Experiment gives undoped In2Ge2O7 (C2/m) a band gap of 4.43 eV. At the GGA-PBEsol level, Cr substituting for Ge in thortveitite-type In2Ge2O7 in #12 (1 in 8) shows a calculated largest gap near EF of 1.755 eV and a calculated electronic gap between occupied and empty levels of 0.078 eV.